{"compound": "α-In2Se3-type In2S3 monolayer", "system": "relaxed from a polar start, fourfold metal below and sixfold above", "method": "HSE06 on r2SCAN+rVV10 geometries", "remark": "not checked against measurements; another form is lower than the polar one", "out-of-plane 2D polarisation (positive upwards) [pC/m]": -14.98, "electrostatic potential difference (top vacuum minus bottom vacuum) [V]": -1.691}